Calculated properties

compound, symmetry, system, functional, remark, result
PdPt₁₄Mn, No. 123, "neutral missing platinum atom (site 3 of 5), 32-atom host supercell", PBEsol, -, density of states within about 0.4 eV of the Fermi level 1.334 states/eV per atom; spin polarisation near the Fermi level 7.94 %; net spin moment of the cell 7.966 μB; largest spin moment on one atom 3.760 μB
CuPt₂(001) slab, No. 63, 7.7 Å slab, PBEsol, -, surface energy 2.2 J/m²
Be₂Ge₂PAs₃, No. 5, -, PBEsol, -, volume 19 Å³ per atom
CrCo2Ga, Fm-3m, "Zn substituting for Ga, 1 in 8", PBEsol, -, substitution energy 0.8 eV
NiCoLa₂O₆(11-20) slab, No. 148, 8.1 Å slab, HSE12s, -, net magnetic moment 0.4 μB per atom
RbAlS2, C2, "neutral Rb vacancy, 32-atom cell, from the pure elements", PBEsol, -, formation energy 3.8 eV
AlNiRhY₂, -, "(100) thin film, thickness ≈ 8 Å, indices referred to the ordered cell, Zn substituted for the outermost Al", PBEsol, -, density of states within about 0.2 eV of the Fermi level 0.755 states/eV per atom
HfSrP₂(11-20) slab, No. 160, 7.6 Å slab, PBEsol, -, ionization potential 3.5 eV
CrW₄Ta₃, No. 123, -, HISS, -, density of states within about 0.4 eV of the Fermi level 0.478 states/eV per atom
NbZrHf₂N₄, No. 25, "neutral missing hafnium atom (site 1 of 2), 32-atom host supercell", MS1, -, density of states within about 0.4 eV of the Fermi level 0.283 states/eV per atom
Cd2Zn3Se5, I-4m2, "Au substituting for Zn (site 1 of 2), 1 in 9", HSE06, doubtful: it includes the strain energy of another functional's geometry, substitution energy 2.8 eV
BeHg4Te5, I-4, -, r2SCAN, -, formation energy -0.2 eV per atom
hexagonal diamond Si, -, "silver substitutional, 1-in-48 replacement", r2SCAN, "doubtful: the moment doesn't fit the electron count, so bands are partly filled on this k-mesh", theoretical gap between filled and empty levels 0.000 eV
NbRh5In4, P4/mmm, -, PBEsol, -, volume 16 Å³ per atom
Mo₃NbTi₂N₆, No. 146, "nitrogen-site boron (site 1 of 2), 1-in-24 replacement", PBEsol, -, density of states within about 0.4 eV of the Fermi level 0.328 states/eV per atom
SnPt2S2Se4, C2/m, "As substituting for Se (next to 3 Pt), 1 in 12", TASK, -, theoretical widest gap near the Fermi level 0.441 eV; theoretical gap between filled and empty levels 0.000 eV